Calculated properties

reaction MoH(Cp)* → MoH* + (Cp)* on Mo(111) / RPBE//rev-vdW-DF2 (remark: this method puts whole depositions too far uphill) / ΔrE for separately adsorbed species 0.43 eV
freestanding HfO2 membrane with (001) faces and 12 cation layers, derived from the polar oIII polymorph (Pca2_1), polar along c, each face carrying 2 H2O per 26 Å² cell, with 1 H⁺ fewer on the positive face and 1 more on the negative face / r2SCAN+rVV10 (remark: not checked against measurements) / cation layer 1–2 spacing change vs. bulk (layer 1 at the positive polar face) -0.2 % / cation layer 2–3 spacing change vs. bulk (layer 1 at the positive polar face) -0.5 % / cation layer 3–4 spacing change vs. bulk (layer 1 at the positive polar face) -0.1 % / cation layer 4–5 spacing change vs. bulk (layer 1 at the positive polar face) -0.1 % / cation layer 5–6 spacing change vs. bulk (layer 1 at the positive polar face) -0.1 % / cation layer 6–7 spacing change vs. bulk (layer 1 at the positive polar face) -0.1 %
AlN (wurtzite), Mg content 12.5% and Ge content 12.5% of cation sites, zero external stress, random alloy modelled by one Al36Mg6Ge6N48 SQS, no domain walls / DFT-LDA (remark: not checked against measurements) / elastic stiffness C11 360 GPa / elastic stiffness C12 135 GPa / elastic stiffness C13 106 GPa / elastic stiffness C33 338 GPa / elastic stiffness C44 104 GPa
interstitial-type H defect near the boundary of non-crystalline HfO2 on non-crystalline InGaZnO4, 5.2 Å from interface 1 in a-HfO2, bonded to 1 O for q = +1 and to 2 Hf for q = -1, EF at the VBM of a-InGaZnO4, relative to H2 molecules / HISS (remark: one site in one model; not checked against measurements) / defect formation energy E_f for q = +1 -4.86 eV
subsurface B_i in TiSi2(111) (C54 phase, Si termination), axes a < b < c, 1.5 B atoms/nm², most stable site up to 2.15 Å deep / rev-vdW-DF2 (remark: this method missed its lab check on pure metals; the clean surface is partly reconstructed) / absorption energy of B relative to BH3(g) − 3/2 H2(g) (negative = exothermic) -0.60 eV / energy relative to the B adatom 0.13 eV
a-Si3N4 surface bearing 4.3 NH2 groups and 4.3 NH groups per nm², hexanethiol adsorbed, supercell area 1.16 nm², p_gas = 10 Pa / transition-state theory on ωB97M-V//r2SCAN+rVV10 (remark: not checked against measurements; one patch of a glass that a learned potential made; the slab has a lower form) / log10 θ_mol,eq (fractional, non-reactive) at 250 °C -5.8
hydroxylated α-Al2O3(0001) surface with 5.1 terminal and 5.1 bridging OH groups per nm², band of the bend of OH bonded to three Al (the higher in wavenumber of 2 such; 7 modes per cell), 1.4 nm² per periodic cell / rev-vdW-DF2 (remark: not checked against measurements) / IR intensity per cell from the dynamic dipole normal to the surface 180 km/mol
Cl at the coincidence interface of Cu(111) with Ta-terminated trigonal Ta2N(0001), one solute atom per 0.72 nm², matched at 13:9 surface cells, rotated by 13.9°, Ta2N strained by -1.2% and -1.2% / GGA-PBEsol (remark: not checked against measurements; an idealized interface, with no sites tried inside the Ta2N) / min E_seg vs. substitutional solute in bulk Cu (E_seg < 0: segregation favored) -0.38 eV
aqueous cleavage of the Ti-N bond of Ti(OOH)(OH)2-NHTi(OH)3 (a cluster model of titanium nitride in peroxide) by H3PO4, plus 3 explicit H2O, etchant conc. 1 M, route beginning with attachment of the incoming group to the metal / PBE0-D3(BJ)/SMD//B3LYP-D4 (remark: this method missed its lab check; in ωB97M-V/SMD it lies below a neighboring minimum, so is no barrier from that side; includes the metal's uptake of water; the metal may hold too few waters; forms with a further bridge, which can be much lower, were left out) / Gibbs free energy of the second transition state (H transfer) relative to the separated reactants at 25 °C 6.9 kJ/mol
thermal ALD of RuAl on Al-terminated RuAl(100) from Ru(EtCp)2, then AlCl3, then H2, doses: 10 Pa for 2 s then 100 Pa for 10 s then 100 Pa for 10 s, with 5 s purges / a mean-field microkinetic model on rev-vdW-DF2 (worse than guessing on published processes) (remark: this model missed its lab check; depends on steps whose barriers are unknown; the model has no sink for the precursor's carbon, so any that stays limits growth; no growth of RuAl, with solid C favoured; that may be false, as this functional puts deposition too far uphill; not yet steady) / net Al atom uptake per ALD cycle at 300 °C -0.0081 atoms/nm² / net Ru atom uptake per ALD cycle at 300 °C 0.00 atoms/nm²
gaseous RuCpCl, name: chloro(cyclopentadienyl)ruthenium / ωB97M-V//ωB97X-D3(BJ) (remark: a ground state's spin is unsure) / ruthenium 4d content of the orbital containing the added electron in the relaxed negative ion 62 % / carbon 2p content of the orbital containing the added electron in the relaxed negative ion 29 % / chlorine 3p content of the orbital containing the added electron in the relaxed negative ion 5 % / √⟨r²⟩ of the excess-electron orbital at the anion's equilibrium structure 1.8 Å
polar dissociation of an isolated Rh(O)H2 molecule to Rh(O)H⁺ and H⁻ by electron impact / ωB97M-V//ωB97X-D3(BJ) (remark: not checked against measurements) / thermochemical reaction threshold ΔE(0 K) 10.81 eV
gaseous Mo(CO)2(PMe3)⁺, doublet, cation of: dicarbonyl(trimethylphosphine)molybdenum / B2GP-PLYP-D3(BJ)//ωB97X-D3(BJ) / relative electronic energy of the quartet state (doublet = 0) 0.59 eV
elementary step CH3CH(CH3)NCHCHNC(CH3)CH3* → CH3CH(CH3)NCHCHNC(CH2)CH3* + H* at the Al/Co-terminated (110) surface of CoAl / harmonic transition-state theory on rev-vdW-DF2 (remark: this method missed its lab check on barriers; the program warned about an electronic state) / log10 of the forward rate constant in s⁻¹ at 200 °C 7.0 / log10 of the forward rate constant in s⁻¹ at 300 °C 8.2 / log10 of the forward rate constant in s⁻¹ at 400 °C 9.0 / lg(k_rev/s⁻¹) at 300 °C, site-normalised, unit coverages 0.7
Si(111) with every top Si atom bearing a single Cl, etch step (*Si)3SiCl + Cl(g) → (*Si)2SiCl2 + *Si• (Cl• breaking the Si-Si back bond), 1.15 nm² slab cell / HSE06-D3(BJ)//r2SCAN+rVV10 (remark: not checked against measurements; without the halogen atom's spin-orbit coupling) / E_ads before reaction (negative = bound) -0.18 eV / E(product) − E(separated reactants) -0.34 eV
freestanding (-101)-oriented monoclinic ZrO2 (P21/c) thin film with a thickness of 8 cation layers, F substituted for O at 2 F per O, 3 O replaced per 35 Å² on each face / r2SCAN+rVV10 (remark: not checked against measurements; the k-mesh can miss a band edge) / Eea relative to the bulk conduction-band edge (mean of both sides) 4.23 eV
splitting of gaseous BaH⁻ into a neutral barium atom and a singly charged hydrogen anion / ωB97M-V//ωB97X-D3(BJ) (remark: not checked against measurements) / energy of dissociation at 0 K 2.00 eV
tetragonal perovskite O3PbTi, Si on the O site (Si_O), Wyckoff 1b site, 1-fold coordinated by Ti, mean neighbour distance 1.76 Å / r2SCAN with HSE06 band edges (remark: a charge may not be stable; a lower state may be missing) / zero-phonon energy for hole capture at a centre of charge +2 2.07 eV / lattice relaxation energy for hole capture by the +2 charge state 0.57 eV / average phonon energy for hole capture in charge state +2 64 meV / Huang–Rhys factor (lower bound) for hole capture in the +2 charge state 8.8 / classical hole capture barrier (q = +2) 1.00 eV / full width at half maximum of the emission band at 300 K for hole capture at charge +2 0.49 eV
amorphous phase of In-Ga-Zn-O with 4:1:1 cation stoichiometry, O atom (bonded to 3 In; 3.46 Å from the defect) at an O vacancy (charge +2; the missing O was bonded to 3 In and 1 Zn; nearest metals In at 2.4 Å, In at 2.4 Å, In at 2.5 Å, Zn at 2.5 Å and Zn at 3.2 Å) / r2SCAN meta-GGA (remark: not checked against measurements; a learned potential made the glass; without the cell's charged background, about 0.2 eV higher per unit of positive charge; with the core hole its sign may differ) / initial-state ΔBE(O 1s) vs. the O mean in the defect-free film -0.23 eV / O 1s binding energy shift in the initial-state approximation, relative to the same atom without the defect 0.13 eV
H atom loss from gaseous WH2F2 to form WHF2 / CCSD(T)//ωB97X-D3(BJ) (remark: not checked against measurements; a ground state's spin is unsure) / energy required to break the bond at T = 0 K 2.94 eV
amorphous phase of In-Ga-Zn-O with 2:1:1 cation stoichiometry, O atom (bonded to 3 In; 2.27 Å from the defect) at an O vacancy holding two H (charge +2; as one H on metal and a hydroxyl; the missing O was bonded to 4 In; nearest metals In at 2.0 Å, In at 2.3 Å, In at 2.4 Å, In at 2.7 Å and In at 3.6 Å) / r2SCAN meta-GGA (remark: such values missed their lab check; a learned potential made the glass) / ¹⁷O NMR quadrupolar coupling parameter C_Q 4.80 MHz / quadrupole asymmetry parameter η 0.46
BN* dissociation to B* and N* on Ru/Si-terminated RuSi(110) (CsCl structure) / harmonic transition-state theory on r2SCAN+rVV10//rev-vdW-DF2 (remark: the same calculation in rev-vdW-DF2 missed its lab check on barriers; the surface itself rearranges; only an estimate, as no saddle converged) / log10 of the forward rate constant in s⁻¹ at 200 °C -3.5 / log10 of the forward rate constant in s⁻¹ at 300 °C -0.7 / log10 of the forward rate constant in s⁻¹ at 400 °C 1.3 / lg(k_rev/s⁻¹) at 300 °C, site-normalised, unit coverages 6.6
aqueous-phase [AsCl3], trigonal-pyramidal coordination, total spin 0 / B3LYP-D4/C-PCM with no outer waters / ZPE correction 8.9 kJ/mol / harmonic wavenumber of the As–ligand breathing mode (symmetric stretch) 369 cm⁻¹ / coordination number of the As center 3
Zn0.67Mg0.33O (wurtzite), Ca content 8.33% of cation sites, zero external stress, random alloy modelled by one Zn28Mg16Ca4O48 SQS, no domain walls / r2SCAN meta-GGA (remark: the same calculation in r2SCAN+rVV10 missed its lab check) / d33 piezoelectric coefficient 20.4 pm/V / d31 piezoelectric coefficient -8.8 pm/V / d15 piezoelectric coefficient -10.5 pm/V / d33,f (clamped film, along c) 9.45 pm/V